Simulation summary

We ran r2SCAN on a neutral As antisite on the Fe site in Sr₃Cu₂Fe₂As₄ in No. 164 (33 atoms per supercell, pure elements as reference) and found that its ΔEf is 0.82 eV.

We ran r2SCAN on Sc₅Ni₂Sn in No. 69 and found that its a-axis length is 10.16 angstrom, its b-axis lattice constant is 10.16 angstrom and its length of lattice vector c is 12.41 angstrom.

We ran PBEsol on Li2BaSiTe4 in I-42m and found that its me* is 0.32 m_e.

We ran AM05 on Bi substituting for Sb in AuSnSb in F-43m (1 in 8) and found that its density of states within about 0.4 eV of the Fermi energy is 0.378 states/eV per atom.